DFT results

CaRh2B2 in Fddd; r2SCAN meta-GGA; first moment of the normalized calcium partial phonon density of states 164 cm^-1; first moment of the normalized rhodium partial phonon density of states 195 cm^-1; first moment of the normalized boron partial phonon density of states 503 cm^-1
Cr2CaBa2O6 in No. 139; r2SCAN+U; first moment of the normalized barium partial phonon density of states 117 cm^-1; first moment of the normalized calcium partial phonon density of states 211 cm^-1; first moment of the normalized chromium partial phonon density of states 298 cm^-1; first moment of the normalized oxygen partial phonon density of states 371 cm^-1
Bi3Se4Br in No. 12; r2SCAN+rVV10; first moment of the normalized bismuth partial phonon density of states 75 cm^-1; first moment of the normalized selenium partial phonon density of states 134 cm^-1; first moment of the normalized bromine partial phonon density of states 79 cm^-1
Ca4Se3S in No. 13; r2SCAN+rVV10; first moment of the normalized calcium partial phonon density of states 182 cm^-1; first moment of the normalized selenium partial phonon density of states 134 cm^-1; first moment of the normalized sulfur partial phonon density of states 205 cm^-1
CrPdAgO4 in No. 74; r2SCAN+U; first moment of the normalized silver partial phonon density of states 104 cm^-1; first moment of the normalized palladium partial phonon density of states 249 cm^-1; first moment of the normalized chromium partial phonon density of states 306 cm^-1; first moment of the normalized oxygen partial phonon density of states 464 cm^-1
BiGd3O7 in No. 2; r2SCAN meta-GGA; first moment of the normalized gadolinium partial phonon density of states 133 cm^-1; first moment of the normalized bismuth partial phonon density of states 162 cm^-1; first moment of the normalized oxygen partial phonon density of states 391 cm^-1
V3AlC in Cmcm; r2SCAN meta-GGA; first moment of the normalized vanadium partial phonon density of states 251 cm^-1; first moment of the normalized aluminum partial phonon density of states 322 cm^-1; first moment of the normalized carbon partial phonon density of states 628 cm^-1
CrInO3 in No. 148; r2SCAN+U; first moment of the normalized indium partial phonon density of states 176 cm^-1; first moment of the normalized chromium partial phonon density of states 317 cm^-1; first moment of the normalized oxygen partial phonon density of states 460 cm^-1
triclinic WO3 in No. 2; r2SCAN meta-GGA; first moment of the normalized tungsten partial phonon density of states 205 cm^-1; first moment of the normalized oxygen partial phonon density of states 471 cm^-1
TlCsI4 in No. 14; r2SCAN+rVV10; first moment of the normalized cesium partial phonon density of states 38 cm^-1; first moment of the normalized thallium partial phonon density of states 80 cm^-1; first moment of the normalized iodine partial phonon density of states 65 cm^-1
FeAsP in Pmn21; r2SCAN meta-GGA; first moment of the normalized iron partial phonon density of states 289 cm^-1; first moment of the normalized arsenic partial phonon density of states 212 cm^-1; first moment of the normalized phosphorus partial phonon density of states 343 cm^-1
hexagonal BN; r2SCAN+rVV10; first moment of the normalized boron partial phonon density of states 909 cm^-1; first moment of the normalized nitrogen partial phonon density of states 774 cm^-1
Ta2RuPtSn2 in I-42d; r2SCAN meta-GGA; first moment of the normalized tantalum partial phonon density of states 138 cm^-1; first moment of the normalized ruthenium partial phonon density of states 207 cm^-1; first moment of the normalized platinum partial phonon density of states 134 cm^-1; first moment of the normalized tin partial phonon density of states 160 cm^-1
Na3NiH5 in Cmcm; r2SCAN meta-GGA; first moment of the normalized sodium partial phonon density of states 156 cm^-1; first moment of the normalized nickel partial phonon density of states 186 cm^-1; first moment of the normalized hydrogen partial phonon density of states 944 cm^-1
BaCuMgF7 in P21/c; r2SCAN meta-GGA; first moment of the normalized barium partial phonon density of states 97 cm^-1; first moment of the normalized copper partial phonon density of states 286 cm^-1; first moment of the normalized magnesium partial phonon density of states 343 cm^-1; first moment of the normalized fluorine partial phonon density of states 298 cm^-1
Sr3CoON2 in P4/mmm; r2SCAN meta-GGA; first moment of the normalized strontium partial phonon density of states 136 cm^-1; first moment of the normalized cobalt partial phonon density of states 204 cm^-1; first moment of the normalized oxygen partial phonon density of states 273 cm^-1; first moment of the normalized nitrogen partial phonon density of states 413 cm^-1
Li2B2O8H4 in No. 14; r2SCAN+rVV10; first moment of the normalized lithium partial phonon density of states 382 cm^-1; first moment of the normalized hydrogen partial phonon density of states 1705 cm^-1; first moment of the normalized boron partial phonon density of states 871 cm^-1; first moment of the normalized oxygen partial phonon density of states 515 cm^-1
Ga2Ca3P4 in No. 15; r2SCAN meta-GGA; first moment of the normalized calcium partial phonon density of states 164 cm^-1; first moment of the normalized gallium partial phonon density of states 168 cm^-1; first moment of the normalized phosphorus partial phonon density of states 253 cm^-1
BiAgCaSr in No. 216; r2SCAN+rVV10; first moment of the normalized strontium partial phonon density of states 105 cm^-1; first moment of the normalized calcium partial phonon density of states 135 cm^-1; first moment of the normalized silver partial phonon density of states 52 cm^-1; first moment of the normalized bismuth partial phonon density of states 66 cm^-1
BaSeS3 in No. 62; r2SCAN+rVV10; first moment of the normalized barium partial phonon density of states 76 cm^-1; first moment of the normalized selenium partial phonon density of states 182 cm^-1; first moment of the normalized sulfur partial phonon density of states 203 cm^-1
bixbyite-type Fe2O3; r2SCAN+U; first moment of the normalized iron partial phonon density of states 246 cm^-1; first moment of the normalized oxygen partial phonon density of states 433 cm^-1
Cr2PdO6 in No. 58; r2SCAN+U; first moment of the normalized palladium partial phonon density of states 271 cm^-1; first moment of the normalized chromium partial phonon density of states 316 cm^-1; first moment of the normalized oxygen partial phonon density of states 481 cm^-1
Sc5Ge4 in No. 62; r2SCAN meta-GGA; first moment of the normalized scandium partial phonon density of states 195 cm^-1; first moment of the normalized germanium partial phonon density of states 154 cm^-1
VCs2F6 in No. 71; r2SCAN+U; first moment of the normalized cesium partial phonon density of states 58 cm^-1; first moment of the normalized vanadium partial phonon density of states 362 cm^-1; first moment of the normalized fluorine partial phonon density of states 267 cm^-1
Dy3WO9B in No. 173; r2SCAN meta-GGA; first moment of the normalized dysprosium partial phonon density of states 134 cm^-1; first moment of the normalized tungsten partial phonon density of states 204 cm^-1; first moment of the normalized boron partial phonon density of states 924 cm^-1; first moment of the normalized oxygen partial phonon density of states 471 cm^-1
RbEr(SeO3)Cl2 in P21/c; r2SCAN meta-GGA; first moment of the normalized rubidium partial phonon density of states 62 cm^-1; first moment of the normalized erbium partial phonon density of states 129 cm^-1; first moment of the normalized selenium partial phonon density of states 259 cm^-1; first moment of the normalized chlorine partial phonon density of states 136 cm^-1; first moment of the normalized oxygen partial phonon density of states 437 cm^-1
Pt3Si in C2/m; r2SCAN meta-GGA; first moment of the normalized platinum partial phonon density of states 113 cm^-1; first moment of the normalized silicon partial phonon density of states 307 cm^-1
Ru3TiO8 in No. 71; r2SCAN meta-GGA; average phonon frequency 392 cm^-1; Θ_D from the first moment of the phonon DOS 752 K; largest phonon band gap 9 cm^-1; zero-point vibrational energy (ZPVE) 72.9 meV atom⁻¹; isochoric specific heat capacity (298 K) 0.459 J/g·K
La2SiO5 in No. 15; r2SCAN meta-GGA; first moment of the normalized lanthanum partial phonon density of states 136 cm^-1; first moment of the normalized silicon partial phonon density of states 577 cm^-1; first moment of the normalized oxygen partial phonon density of states 420 cm^-1
NbCs2F6 in No. 164; r2SCAN meta-GGA; first moment of the normalized cesium partial phonon density of states 62 cm^-1; first moment of the normalized niobium partial phonon density of states 240 cm^-1; first moment of the normalized fluorine partial phonon density of states 242 cm^-1
Sc7BCl12 in R3; r2SCAN meta-GGA; average phonon frequency 208 cm^-1; Θ_D from the first moment of the phonon DOS 398 K; largest phonon band gap 158 cm^-1; zero-point vibrational energy (ZPVE) 38.6 meV atom⁻¹; isochoric specific heat capacity (298 K) 0.604 J/g·K
wurtzite InSb; r2SCAN+rVV10; first moment of the normalized indium partial phonon density of states 114 cm^-1; first moment of the normalized antimony partial phonon density of states 122 cm^-1